Task: estimate the WC result for BaCa₂PbSe (space group P4/mmm).
Answer: formation energy -1.0 eV per atom